cesium nickel fluoride (Cs2NiF5) (space group #123) by r2SCAN+U -> density 4.17 g/cm³, energy above competing phases -16 meV/atom
half-Heusler LiZnP by AFQMC on cohesion (with the RPA's size correction) -> cohesive energy by AFQMC 2.82 eV per atom, share of the cohesive energy that comes from correlation 46 %
Ti4VW4 (space group I4/mmm) by r2SCAN meta-GGA -> formation energy 0.03 eV per atom
LiCa2YO4 (space group Fmmm) by r2SCAN meta-GGA -> magnetic moment 0.00 μB per atom
lead palladium fluoride (Pb2PdF6) (space group #64) by r2SCAN+rVV10 -> formation energy -2.20 eV per atom
thallium tantalum sulfide (Tl3TaS4) (space group #217) by r2SCAN meta-GGA -> electronic permittivity by r2SCAN 6.53
BPH2F6 (space group #11) by r2SCAN+D4 -> formation energy -2.23 eV per atom
PrCo2Ge2 (space group I4/mmm), no spin by DFT (PBE) -> density 7.95 g/cm³, states at Fermi level 0.71 per eV per atom